Computed values

We ran HSE06 on HfTa5N6 (space group P-6m2) and found that its ΔH<sub>f</sub> is -1.27 eV/atom.
When trigonal GeSi<sub>5</sub>C<sub>5</sub>Sn (space group P3m1) (biaxially strained by +0.8% in the (0001) plane) is calculated with HSE06, the average DOS within approximately ±0.4 eV of the Fermi level is 0.090 states/eV per atom.